Computed values

Task: estimate the r2SCAN0 result for Ag3PSe4 (space group Pmn21).
Answer: calculated largest energy gap near the Fermi level 2.321 eV and calculated HOMO-LUMO gap 2.321 eV

Q: What does DFT-r2SCAN give for Hf_Zr (11-fold site) in Zr2Sn (space group P63/mmc) (1 in 24)?
A: The density of states within about 0.4 eV of the Fermi energy is 0.559 states/eV per atom.

Q: What does DFT (LDA) give for the Ca4BiTe2I (100) surface (space group I4/mmm) (9.5 Å film) (remark: doubtful: it includes the strain energy of another functional's geometry)?
A: The surface energy γ is 0.44 J/m^2.

Task: estimate the SevenNet-0 (machine-learned potential) result for Co11NiZn4C2 (space group I4mm).
Answer: vt (polycrystal) 2.692 km s⁻¹ and θD from elastic constants 405.4 K

Task: estimate the HSE12s result for the RbCrVCl6 (11-20) surface (space group P312) (9.3 Å film) (remark: doubtful: the result may owe much to the strain of another method's geometry).
Answer: electron affinity 5.28 eV

Task: estimate the DFT-r2SCAN result for Ag_Na (site 1 of 2) in weberite-type Na2Te2O7 (1 in 8).
Answer: a-axis lattice constant 7.266 Å, lattice parameter b 10.16 Å, c 7.462 Å, average nearest-neighbor distance at the 8-coordinate dopant site 2.564 Å and relative change in mean atomic volume 0.581 %

Q: What does DFT-r2SCAN give for In_Hf in ordered Hf0.5Ti0.5Te2 (space group Imma) (1 in 4)?
A: The energy of substitution is 2.34 eV.

Q: What does DFT-r2SCAN give for Pt5Au (space group P4/mmm)?
A: The density of states within about 0.2 eV of the Fermi energy is 1.423 states/eV per atom.